First-principles data

formula	symmetry	case	method	remark	result	measured
C$_{4}$H$_{12}$CuN$_{2}$O$_{6}$	C2/c	-	rVV10	-	calculated band-gap energy 0.94 eV	-
PbBiSe$_{2}$F	P4/nmm	-	SevenNet-l3i5 (machine-learned potential)	-	bulk modulus K 45 GPa	-
V2Al5Fe	P-4m2	-	PBEsol+SOC	not the ground state	density of electronic states g(E) within roughly 0.2 eV on either side of the Fermi level 0.747 states/eV per atom; maximum local spin moment 2.043 Bohr magnetons; largest orbital moment magnitude on any atom 0.058 Bohr magnetons	-
SrIr3Zn2	P6/mmm	-	DFT (r2SCAN)	-	ΔH$_{f}$ -0.31 eV/atom	-
C$_{14}$H$_{24}$Sn$_{2}$	C2/m	-	r²SCAN+D3(BJ)	doubtful	direction-averaged hole mass m$_{h}$ (harmonic mean) 2.488 mₑ	-
C$_{6}$H$_{2}$I$_{4}$	P2$_{1}$/c	-	DD-RSH-CAM	-	calculated min. direct gap 4.281 eV	-
TaAsP	P2/c	+1.6% uniaxial strain along [010], other dimensions held	DFT (r2SCAN)	-	calculated band-gap energy 0.00 eV	-
Al4InGaP4As2	Cm	+4.5% uniaxial strain along [001], other dimensions held	DFT-PBEsol	doubtful	effective mass of electrons 0.34 mₑ	-
Ba$_{2}$Ga$_{3}$Al$_{4}$Ge	P$\bar{4}$m2	-	DFT-PBEsol	-	lowest optical-branch frequency at the BZ center (negative for an imaginary mode) 63.49 1/cm	-
VWZn	P3m1	+2% biaxial strain in the (11-20) plane, other dimensions held	SevenNet-0 (machine-learned potential)	-	energy difference ΔE with respect to the unstrained lattice 17.07 meV atom⁻¹; mean in-plane normal stress in the tension-positive convention 8.956 GPa	-
ordered GeMgS$_{1.5}$Te$_{0.5}$	Cm	-	DFT-PBEsol	-	average distance from the Mg site to its 6 nearest neighbors 2.742 Å	-
Ag$_{2}$CuAsS$_{4}$	Aem2	-	DFT (r2SCAN)	-	V/N 21.0 Å3/atom	-
SrHg$_{3}$Ga	I4mm	-	WC	-	density of electronic states g(E) within roughly 0.2 eV on either side of the Fermi level 0.449 states/eV per atom	-
LiZnFeO3	C2	-	DFT-PBEsol	doubtful: it relaxed to a cell whose proportions differ from the given one's by over 8%	V/N 9.1 Å3/atom	-
La$_{6}$Al$_{2}$NO	Fm$\bar{3}$m	-3% biaxial strain in the (110) plane	DFT-PBEsol	-	V/N 24.0 Å3/atom	-
Pd$_{5}$AuSb$_{3}$	P6$_{3}$/mcm	at 2.5 GPa	DFT-PBEsol	-	V/N 17.1 Å3/atom	-
KTl$_{2}$TaSe$_{4}$	I$\bar{4}$2m	-	RPA@r²SCAN	doubtful: it includes the strain energy of another functional's geometry	ΔH$_{f}$ -0.86 eV/atom	-
Gd2S3-type Y$_{2}$O$_{3}$	-	at 10 GPa	HSE12	-	calculated band-gap energy 4.68 eV	Y2O3 (cubic, Ia-3) at ambient pressure: band gap = 5.6 eV
ordered Zn$_{0.5}$Cd$_{0.5}$TlF$_{3}$	P4/mmm	at 3 GPa	HSE06+BSE	-	refractive index at λ = 589 nm from the Bethe–Salpeter equation 1.937	-
KP$_{6}$	Pm$\bar{3}$m	-	PET-OMAD-S (machine-learned potential)	-	V/N 28.2 Å3/atom	-
PtSeO$_{4}$	Cmcm	-	DD-RSH-CAM	-	calculated min. direct gap 2.140 eV	-
VMnIrRh	Pmmm	-	v2-sregTM	doubtful	density of electronic states g(E) within roughly 0.2 eV on either side of the Fermi level 0.808 states/eV per atom; Fermi velocity averaged over the Fermi surface 4.131 10⁵ m/s; spin polarisation of the electronic states near the Fermi level -38.37 %; maximum local spin moment 2.432 Bohr magnetons	-
Ba$_{3}$RhC$_{3}$N$_{3}$	P6$_{3}$/m	-1.6% uniaxial strain along [11-20]	DFT-PBEsol	-	V/N 21.0 Å3/atom	-
Ru$_{4}$CoNi$_{3}$	Imm2	-	BEEF-vdW	-	magnetic moment per atom 0.14 μB per atom	-